Computed values

Compound  Symmetry  Case  Theory  V/N [A^3/atom]
NiPd2B3  Cmcm  uniaxial strain ε = +1% along [010]  DFT-PBEsol  9.4
Cr13Y3B2  P6/mmm  -  DFT-PBE  13.9
NiPS3 (nickel phosphorus trisulfide)  C2/m  under biaxial strain of +2% in the (001) plane  PBE+D3(BJ)  18.2
Pb5S4Se  I4/mmm  under 3 GPa pressure  DFT (LDA)  24.5